DFT results

We ran harmonic transition-state theory on rev-vdW-DF2 on the reaction AlH(EtCp)* → Al(EtCp)* + H* on Al-terminated NiAl(100) (remark: this method missed its lab check on barriers; an adsorbate's ring lies on the surface, and has nearly left its metal) and found that its decadic logarithm of the forward rate coefficient in s⁻¹ at 200 °C is 7.2, its decadic logarithm of the forward rate coefficient in s⁻¹ at 300 °C is 8.3, its decadic logarithm of the forward rate coefficient in s⁻¹ at 400 °C is 9.1 and its log10 kb (s⁻¹ per site, unit coverages) at 300 °C is 8.1.

We ran r2SCAN+rVV10 on In_3 cluster supported on a MoSe2 monolayer (best structure from the search, no reaction with the substrate) (remark: this method missed its lab check) and found that its Eb/n relative to isolated adatoms (positive = attractive) is 0.32 eV, its E_detach (one atom to an isolated adatom) is 0.65 eV and its binding energy per atom relative to free atoms (positive = bound) is 1.54 eV.

We ran ωB97M-V/C-PCM//B3LYP-D4 on Ga-O bond cleavage by HCl in aqueous solution in Ga(OH)2(H2O)-OIn(OH)2(H2O) (a cluster model for In, Ga, Zn or Sn oxides such as IGZO or ITO) (with 3 extra waters treated explicitly, 1 mol L⁻¹ preassembled etchant, metal first coordinates the incoming group) (remark: this method missed its lab check; includes the metal's uptake of water; the metal may hold too few waters; forms with a further bridge, which can be much lower, were left out) and found that its Gibbs free energy change from the separated reactants to the product complex at 25 °C is -99.3 kJ mol⁻¹.

We ran DFT (r2SCAN) on a near-interface In vacancy at Al2O3 on cation-terminated In0.5Ga0.5As(001) (9.3 Å into the In0.5Ga0.5As from interface 2, the lower cation-terminated (001) face of In0.5Ga0.5As against Al2O3, at a site bonded to 4 As) (remark: one site in one model; a metastable level in HSE06; the same calculation in HSE06 missed its lab check) and found that its Fermi level position above the In0.5Ga0.5As VBM where the stable charge state changes between -1 and -2 is 0.18 eV.

We ran r2SCAN+rVV10 on the 6-cation-layer CeO2(111) slab (fluorite, Fm-3m) in vacuum (clean surface, 1×2 supercell) (remark: this method missed its lab check) and found that its surface relaxation of the metal-layer spacing d_1,2 compared with the bulk crystal (first layer outermost, mean of both surfaces) is -0.7 %, its surface relaxation of the metal-layer spacing d_2,3 compared with the bulk crystal (first layer outermost, mean of both surfaces) is 0.0 % and its surface relaxation of the metal-layer spacing d_3,4 compared with the bulk crystal (first layer outermost, mean of both surfaces) is 0.0 %.

When a surface Hf atom (bonded to 5 O, and to C of the adsorbate; 1.8 Å below the adsorbate-free surface's top heavy atom) beside intact adsorbed CF2 on hydroxylated m-HfO2(-111) slab with 2.3 singly coordinated and 2.3 bridge-bonded OH groups per nm² of surface (θ = 0.76 nm⁻²) is calculated with r2SCAN ΔSCF on r2SCAN+rVV10 geometries (remark: its lab check passed, but had no case like this; at best metastable, as a reacted form is lower; a bond of the surface opens; less sure for a transition metal in a compound), the Hf 4f7/2 core-level shift with respect to the substrate line is -0.05 eV, the initial-state component of the Hf 4f7/2 binding energy shift with respect to the substrate line is -0.11 eV and the final-state component of the Hf 4f7/2 CLS (referenced to the substrate line) is 0.06 eV.

When an O atom (bonded to 1 In, 1 Ga and 1 Zn; 2.54 Å from the defect) at an O vacancy (charge +2; the missing O was bonded to 2 In and 1 Zn; nearest metals In at 1.7 Å, In at 2.4 Å, Zn at 2.8 Å, Ga at 3.1 Å and Zn at 3.5 Å) in amorphous oxide with a metal composition of In:Ga:Zn = 2:1:2 is calculated with DFT (r2SCAN) (remark: not checked against measurements; a learned potential made the glass; without the cell's charged background, about 0.2 eV higher per unit of positive charge; with the core hole its sign may differ), the initial-state chemical shift of the O 1s binding energy from its mean in the defect-free film is -0.08 eV and the defect-induced initial-state shift in the O 1s binding energy of the same atom is 0.25 eV.

We ran PBEsol at r2SCAN's lattice on Ca on Al's site next to Si on Al's site in alpha-Al2O3 in R-3c (charge -2, C1 symmetry, local vibrational mode: the only one, mainly a stretch of O-Si) (remark: its lab check passed, but had no case like this) and found that its harmonic frequency is 913 cm^-1.

When a lanthanum atom occupying a silicon lattice site in niobium disilicide in P6_222 (rich limits from the elemental reference phases or the onset of spontaneous vacancy formation, neglecting secondary compound phases) is calculated with RPBE on r2SCAN geometries (remark: not checked against measurements), the solution energy of La under Nb-rich conditions, relative to bulk La is 3.50 eV and the solution energy of La under Si-rich conditions, relative to bulk La is 4.29 eV.

When an O atom (neighbours Zn at 1.98 Å (which has 4 O), In at 2.11 Å (5 O), In at 2.22 Å (6 O), In at 2.26 Å (4 O); 2.67 Å from the defect) at an O vacancy holding one H (charge +1; as H on metal; the missing O was bonded to 4 In; nearest metals In at 2.0 Å, In at 2.4 Å, In at 2.4 Å, In at 2.9 Å and In at 3.4 Å) in amorphous In-Zn oxide (In:Zn = 5:1) is calculated with HSE06 ΔSCF on r2SCAN geometries (remark: not checked against measurements; a learned potential made the glass; without the cell's charged background, about 0.2 eV higher per unit of positive charge), the ΔBE(O 1s) relative to the O mean in the defect-free film is 0.67 eV.

We ran DFT (r2SCAN) on rhodium impurity at the (10-12)[1-210] symmetric tilt boundary in hexagonal close-packed ruthenium (solute on the Ru site 2.9 Å away from the interface plane, boundary area of 0.69 nm² per solute atom) (remark: this method missed its lab check) and found that its solute segregation energy, referenced to a substitutional site in bulk Ru (negative values favour segregation) is 0.02 eV.

We ran r2SCAN molecular dynamics on one impact of a neutral 5 eV Cl atom on Si(100)-(2×1) with Br-saturated dimers (1 Br on each dimer Si) (0° incidence, line of flight 0.93 Å from Br located 2.1 Å above the top and 0.70 Å from Si located at the top, surface temperature 0 K) (remark: not checked against measurements; one trajectory, not a mean) and found that its no. of slab bonds still broken at the end is 0.00.

We ran DFT (r2SCAN) on the vacancy-silicon pair (V_Ga–Si_Ga) in α-gallium mononitride (charge -2, C1 symmetry, atom: the defect's Si, with 4 N as neighbours) (remark: the defect has a further local mode, which wasn't calculated) and found that its largest eigenvalue of the on-site force-constant matrix (all other atoms held fixed) is 39.5 eV/Å², its second-largest eigenvalue of the single-atom Hessian (all other atoms frozen) is 27.8 eV/Å² and its minimum principal value of the onsite force-constant tensor Φii (all other atoms clamped) is 25.4 eV/Å².

We ran DFT (r2SCAN) on an O atom (bonded to 4 In; 3.18 Å from the defect) at interstitial H (charge -1; as H on metal; nearest metals In at 1.8 Å, In at 2.7 Å, Zn at 2.9 Å, In at 2.9 Å and Zn at 3.5 Å) in amorphous In-Zn oxide (In:Zn = 1:1) (remark: not checked against measurements; a learned potential made the glass; the structure isn't a minimum in HSE06; usually not the lowest form at this charge; without the cell's charged background, about 0.2 eV higher per unit of positive charge; with the core hole its sign may differ) and found that its initial-state chemical shift of the O 1s binding energy from its mean in the defect-free film is 0.02 eV and its defect-induced initial-state shift in the O 1s binding energy of the same atom is 0.09 eV.

We ran r2SCAN-D4//ωB97X-D3(BJ) on the homogeneous gas reaction Al(CH3)2Cl + Br → Al(CH2)(CH3)Cl + HBr (abstraction by Br) and found that its ΔrH(298 K) is 31.9 kJ mol⁻¹.

When Ru at the Σ9 (114)[1-10] symmetric tilt grain boundary in fcc Cu (most stable site, one solute atom per 1.08 nm²) is calculated with DFT (r2SCAN), the nearest Cu neighbor distance of the Ru solute is 2.56 Å, the net atomic charge of the Ru solute (Bader) is -0.20 e, the Hirshfeld magnetic moment of the ruthenium solute is 0.00 μB and the volume of the Voronoi polyhedron around the Ru solute is 12.8 Å³.

We ran RPBE-D3//r2SCAN+rVV10 on trisilylamine adsorbed on β-Si3N4(0001) with 6.0 OH and 6.0 NH per nm² (coverage 0.67 per nm², intact) (remark: not checked against measurements; the surface is metastable, as it has a lower form) and found that its adsorption energy (negative if bound) is -0.53 eV.

When a sulfur atom occupying a silicon lattice site in zinc-blende Si0.5Ge0.5 (an ordered alloy, charge +1, spin 1/2, about Td symmetry, nucleus: Ge with 4 Si at 2.39 to 2.40 Å, 3.93 Å from the atom with the most spin, mean of 12 alike) is calculated with hybrid DFT (HSE06) (remark: the isotropic part lacks core polarization), the ⁷³Ge hyperfine principal value A1 (ordered by increasing magnitude) is -1.74 MHz, the ⁷³Ge hyperfine principal value A2 (ordered by magnitude) is -1.82 MHz and the principal ⁷³Ge HFCC of greatest magnitude is -2.07 MHz.

When H in place of one Si atom 5.4 Å below the Si-terminated C49-TiSi2(021) surface (axes a < c < b, H sits at the side of the vacancy, whose formation is included) is calculated with BEEF-vdW on rescaled rev-vdW-DF2 geometries (remark: the same calculation in rev-vdW-DF2 missed its lab check on pure metals; the real surface would probably be partly covered by its own adatoms), the energy to substitute H for Si, with H from ½ H2(g) and Si returned to Si(s) is 1.65 eV.

We ran HSE06 on r2SCAN geometries on an O atom (neighbours Ga at 1.93 Å (which has 4 O), Ga at 1.96 Å (3 O), Ga at 2.05 Å (4 O), In at 2.31 Å (5 O); 3.44 Å from the defect) at an O vacancy holding one H (charge 0; as H on metal; the missing O was bonded to 2 In and 2 Ga; nearest metals Ga at 1.7 Å, Ga at 2.3 Å, In at 2.4 Å, In at 2.6 Å and Ga at 3.6 Å) in amorphous InGaO_x (In/Ga = 1/2) (remark: a learned potential made the glass; it may ionize in a larger cell; this form is never the stable one in HSE06) and found that its atomic s spin population ρs in the PAW sphere is 0.010 electrons and its on-site p spin magnetisation within the PAW radius is 0.043 electrons.

When layered hexagonal (held flat) AlN with Zn on 16.7% of the cation sites and Zr on 16.7% of the cation sites (clamped to the wurtzite phase's (0001) plane at 0% biaxial strain, one quasi-random Al32Zn8Zr8N48 cell) is calculated with DFT (PBEsol) (remark: not checked against measurements), the lattice constant a is 3.225 Å and the c lattice parameter is 4.625 Å.

When the ligand transfer Cl* + Hacnac → acnac* + HCl (acnac = 4-iminopent-2-en-2-olate), which hands acnac to a top Mg atom (originally bonded to 5 Cl) on MgCl2(10-14) surface (simulation cell with a 1.56 nm² cross-section parallel to the surface) is calculated with RPBE//r2SCAN+rVV10 (remark: r2SCAN+rVV10 missed its lab check on barriers), the reaction barrier with respect to the adsorbed reactant is 1.75 eV, the apparent activation barrier relative to the separated reactants is 1.25 eV and the reverse activation barrier relative to the adsorbed products is 0.02 eV.

We ran DFT (r2SCAN) on an O atom (bonded to 4 In; 3.78 Å from the defect) at an O vacancy holding one H (charge -1; as H on metal; the missing O was bonded to 1 In and 2 Zn; nearest metals Zn at 1.2 Å, In at 1.8 Å, Zn at 2.0 Å, Zn at 3.2 Å and Zn at 3.3 Å) in amorphous oxide with a metal composition of In:Ga:Zn = 2:1:3 (remark: not checked against measurements; a learned potential made the glass; it may ionize in a larger cell; metals trap two of the electrons, and in HSE06 such forms are almost never as stable as charge +1; without the cell's charged background, about 0.2 eV higher per unit of positive charge; with the core hole its sign may differ) and found that its initial-state chemical shift of the O 1s binding energy from its mean in the defect-free film is -0.23 eV and its defect-induced initial-state shift in the O 1s binding energy of the same atom is 0.01 eV.

We ran r2SCAN+rVV10 on the reaction F* + H* → HF(g) (recombinative desorption) at neighbouring atoms of two dimers in one row (Ge-F and Ge-H) on 2×1-reconstructed Ge(001), otherwise H-terminated (cell cross-section 2.56 nm² parallel to the surface) (remark: not checked against measurements) and found that its net reaction energy to the desorbed, separated products is 2.05 eV, its reaction energy to the adsorbed products, before desorption is 1.67 eV and its product desorption energy is 0.38 eV.